Calculated properties

Sn3GeSe4 (Pm)
functional: r2SCAN+rVV10
elastic constant (C44): 18.4 GPa
elastic constant (C55): 21.2 GPa
elastic constant (C66): 35.9 GPa
elastic constant (C15): -0.5 GPa
elastic constant (C25): 1.1 GPa
elastic constant (C35): 1.4 GPa

Ba3Sb2 (P-3m1)
functional: r2SCAN+rVV10
electron density of states mass: 0.61 m_e
effective density of conduction states at 300 K: 1.2e+19 per cm³
distance to the next conduction band: 1.25 eV
hole mass: 0.37 m_e
hole density of states mass: 0.45 m_e
effective density of valence states at 300 K: 7.6e+18 per cm³

Ga4AgCoSc2 (Amm2)
functional: r²SCAN
states at the Fermi level: 0.42 per eV per atom

Sn4AlPd3La2 (P-4m2)
functional: r²SCAN
interband ε2 (0.5 eV): 48
interband ε2 (0.75 eV): 22
interband ε2 (1 eV): 19
interband ε2 (1.25 eV): 19
interband ε2 (1.5 eV): 19
interband ε2 (2 eV): 20

Na2SnSiS4 (Pmn21)
functional: r2SCAN+rVV10
energy above hull: 47 meV/atom
cohesive energy: 3.83 eV/atom
density: 2.78 g/cm³
formation energy with spin-orbit coupling: -0.975 eV/atom

Ba6Ni25S27 (Pm-3m)
functional: r²SCAN
permittivity at 633 nm (ε1): 0.42
permittivity at 633 nm (ε2): 8.9

KInUCl6 (P-31c)
functional: r2SCAN+U shifted to the HSE06 gap
refractive index at 589 nm (across c): 1.79
refractive index at 589 nm (along c): 1.72

AlAuEr (Pnma)
functional: r²SCAN
electrons per atom (filled shells, Er 5d): 2.1
band centre from the Fermi level (filled shells, Er 5d): -2.62 eV
electrons per atom (filled shells, Au 5d): 9.5
band centre from the Fermi level (filled shells, Au 5d): -5.55 eV
electrons per atom (filled shells, Al 3p): 2.5
band centre from the Fermi level (filled shells, Al 3p): -2.83 eV